Computed values

formula; symmetry; method; remark; magnetic moment [μB per atom]
SbSI; P3m1, No. 156; r²SCAN+rVV10; -; 0.00
YBC; Pnnm; r2SCAN meta-GGA; -; 0.00
Cs2OsO4; Pnma, No. 62; r2SCAN meta-GGA; -; 0.00
CsSbO2; P21/m, No. 11; HSE06+D3; -; 0.00
Sn3Sb2Te3; P4/mmm, No. 123; r2SCAN meta-GGA; -; 0.00
KIF6; R-3m, No. 166; vdW-DF3-opt2; -; 0.00
cubic CaSiO3 perovskite; Pm-3m; HSE06 hybrid DFT; -; 0.00
YZnAsO; R-3m, No. 166; r2SCAN meta-GGA; -; 0.00
KSeO2F; P21/m; r²SCAN+rVV10; -; 0.00
Ti(SeO3)2; P-3; r²SCAN+rVV10; -; 0.00
RbMg2InCl6; P21/m, No. 11; HSE06+D3; -; 0.00
NbMoSb; I4/mmm; r2SCAN meta-GGA; -; 0.00
TlSe3Cl; P2, No. 3; r²SCAN+rVV10; -; 0.00
K2NaPO4; I-42m, No. 121; r²SCAN+rVV10; -; 0.00
ZnAs2O3Cl2; Pnma, No. 62; r²SCAN+D4; -; 0.00
chalcopyrite BeSiAs2; -; HSE06 hybrid DFT; -; 0.00
NaLi2CaF5; P4/mmm, No. 123; r2SCAN meta-GGA; -; 0.00
BaCrSe2; Pmmn, No. 59; r2SCAN meta-GGA; the magnetic order is undecided; 1.00
CsPd2As2; C2/m; r²SCAN+rVV10; -; 0.00
SrZnSn; P63/mmc, No. 194; r2SCAN meta-GGA; -; 0.00
LiMgPtSn; F-43m, No. 216; r2SCAN meta-GGA; -; 0.00
kesterite Cu2ZnGeSe4; -; HSE06 hybrid DFT; -; 0.00
Re3Al; P63/mmc, No. 194; r2SCAN meta-GGA; -; 0.00
LiAlSiS4; P222, No. 16; r²SCANh; -; 0.00
CaAuIn2; Cmcm, No. 63; r²SCAN+rVV10; -; 0.00
Th2SbN2; I4/mmm, No. 139; DFT (PBE); -; 0.00
Sr2Lu3As3; I4/mmm, No. 139; r²SCAN+rVV10; -; 0.07
Nd4CN3; Pm-3m, No. 221; r²SCAN+rVV10; 4f moments left out; 0.00
YAgCdP2; P3m1, No. 156; r²SCAN+rVV10; -; 0.00
LiScCuZn; F-43m, No. 216; DFT (PBE); -; 0.00
BaB2S4; I422; r2SCAN meta-GGA; -; 0.00
CaTeBrF; P2221, No. 17; r²SCAN+rVV10; -; 0.00